Calculated properties

r²SCAN with semicore states run on amorphous InGaZnO4, O atom (bonded to 2 Ga and 2 Zn at 1.88 to 2.26 Å), defect-free, quenched sample 5 (remark: such values missed their lab check; a learned potential made the glass) finished: ¹⁷O quadrupole coupling constant (C_Q) = -3.41 MHz